Calculated properties

According to r2SCAN, on the structure from r2SCAN, rhombohedral magnesium cyanamide in R-3m, #166 has a high-frequency dielectric constant calculated with r2SCAN of 3.21.

At the r2SCAN, on the structure from r2SCAN+rVV10 level, triclinic P4RuSi4 in P1, #1 shows a high-frequency dielectric constant calculated with r2SCAN of 13.48.